Calculated properties

Nb2WTe3S6 (Pmc21) by r2SCAN → photon-energy span of the hyperbolic band 0.13 eV, chroma 9, perceptual lightness L* 65, a* (CIE 1976 L*a*b*) 9, b* 0.0, smallest eigenvalue of the plasma frequency tensor 1.03 eV
NiMgCa4 (F-43m) by r2SCAN → photon-energy span of the hyperbolic band 0.00 eV, chroma 5, perceptual lightness L* 88, a* (CIE 1976 L*a*b*) -1, b* 4, smallest eigenvalue of the plasma frequency tensor 2.40 eV
tantalum triselenide (Pnma) by r2SCAN → photon-energy span of the hyperbolic band 0.75 eV, chroma 8, perceptual lightness L* 65, a* (CIE 1976 L*a*b*) 6, b* 5, ratio of the second-largest to the largest principal plasma energy 0.42
Pd7Mg5Li17Ge7Te4 (R3m) by r2SCAN+rVV10 → photon-energy span of the hyperbolic band 0.00 eV, chroma 18, perceptual lightness L* 48, a* (CIE 1976 L*a*b*) 4, b* -18, smallest eigenvalue of the plasma frequency tensor 0.15 eV
Mn2Si (P63/mmc) by r2SCAN → photon-energy span of the hyperbolic band 0.00 eV, chroma 3, perceptual lightness L* 76, a* (CIE 1976 L*a*b*) 0.00, b* 3, smallest eigenvalue of the plasma frequency tensor 3.95 eV
Sc4Si7 (Fmm2) by r2SCAN → photon-energy span of the hyperbolic band 0.00 eV, chroma 2, perceptual lightness L* 81, a* (CIE 1976 L*a*b*) 0.00, b* 2, smallest eigenvalue of the plasma frequency tensor 2.28 eV
Ca4TlSn3 (P4/mmm) by r2SCAN → photon-energy span of the hyperbolic band 0.00 eV, chroma 23, perceptual lightness L* 84, a* (CIE 1976 L*a*b*) 1, b* 23, smallest eigenvalue of the plasma frequency tensor 5.61 eV
MgZr2N3 (P-3m1) by r2SCAN+rVV10 → photon-energy span of the hyperbolic band 0.72 eV, chroma 14, perceptual lightness L* 53, a* (CIE 1976 L*a*b*) 13, b* -6, smallest eigenvalue of the plasma frequency tensor 2.38 eV
Tb3ThC2 (R-3m) by r2SCAN → photon-energy span of the hyperbolic band 0.00 eV, chroma 12, perceptual lightness L* 71, a* (CIE 1976 L*a*b*) -3, b* 11, smallest eigenvalue of the plasma frequency tensor 2.25 eV
Sb5Te4 (P-3m1) by r2SCAN+D4 → photon-energy span of the hyperbolic band 0.00 eV, chroma 1, perceptual lightness L* 91, a* (CIE 1976 L*a*b*) 0.00, b* -1, smallest eigenvalue of the plasma frequency tensor 3.27 eV
LaSrKTe7 (Cmcm) by r2SCAN → photon-energy span of the hyperbolic band 2.52 eV, chroma 17, perceptual lightness L* 84, a* (CIE 1976 L*a*b*) -3, b* 17, smallest eigenvalue of the plasma frequency tensor 0.02 eV
LiMg4Cd4 (P-3m1) by r2SCAN → photon-energy span of the hyperbolic band 0.00 eV, chroma 2, perceptual lightness L* 93, a* (CIE 1976 L*a*b*) 2, b* -1, smallest eigenvalue of the plasma frequency tensor 6.07 eV
ZrAsSe (Immm) by r2SCAN → photon-energy span of the hyperbolic band 0.31 eV, chroma 2, perceptual lightness L* 72, a* (CIE 1976 L*a*b*) 0.00, b* 2, planar-surface αs 54 %
Ti4Ge2N7 (R3m) by r2SCAN → photon-energy span of the hyperbolic band 0.00 eV, chroma 1, perceptual lightness L* 67, a* (CIE 1976 L*a*b*) 1, b* 0.0, smallest eigenvalue of the plasma frequency tensor 1.65 eV
HgGeSe (P2_1/m) by r2SCAN+rVV10 → photon-energy span of the hyperbolic band 0.07 eV, chroma 2, perceptual lightness L* 77, a* (CIE 1976 L*a*b*) -2, b* -1, smallest eigenvalue of the plasma frequency tensor 2.42 eV
iridium monoboride (P-6m2) by r2SCAN → photon-energy span of the hyperbolic band 0.00 eV, chroma 4, perceptual lightness L* 77, a* (CIE 1976 L*a*b*) 2, b* 4, smallest eigenvalue of the plasma frequency tensor 4.01 eV